CaRh3Ga2 (#191), Pb_Ga center, 1/12 substitution by HSE06 -> density of states within about 0.4 eV of the Fermi level 0.369 states/eV per atom
LaY3AgAu (#139) by MACE-MPA-0 (machine-learned potential) -> volume 27.5 Å³ per atom
ScTiSi (P4/nmm) by r²SCAN+rVV10 -> density of states within about 0.2 eV of the Fermi level 0.775 states/eV per atom
SrCuTeF (P4/nmm), Sb substituting for Te, 1 in 8 by r2SCAN (remark: doubtful) -> net spin moment of the cell 0.333 μB, largest spin moment on one atom 0.048 μB
Zn3SeTe2 (#186), (10-10) facet, 10.9 Å thin film by HSE12 -> theoretical smallest direct gap 2.535 eV
Nb2Cu (#140), (101) facet, 13.3 Å thin film by r²SCAN+SOC -> density of states within about 0.2 eV of the Fermi level 1.073 states/eV per atom
Mg6Pt2Ag (#164), (10-11) facet, 10.8 Å thin film by SevenNet-0 (machine-learned potential) -> surface energy 0.64 J/m²
Ti5VN3 (#65), C_N center (site 4 of 4), 1/12 substitution by r2SCAN -> lattice constant a 6.985 Å, lattice constant b 20.61 Å, lattice constant c 3.006 Å, mean distance from the doped site to its 6 nearest neighbours 2.088 Å, change in volume per atom 0.549 %